Simulation summary

Crystal  Functional  Remark  Activation barrier from the adsorbed reactant [eV]
the reaction CH2CH* → CH2C* + H* on Al/Ni-terminated NiAl(110)  optB88-vdW//rev-vdW-DF2  the same calculation in rev-vdW-DF2 missed its lab check  0.55